According to r2SCAN, orthorhombic Al3Cu2Fe3 in Immm (remark: doubtful: it relaxed to a cell whose proportions differ from the given one's by over 8%) has a mean atomic volume of 12.5 Å³/atom.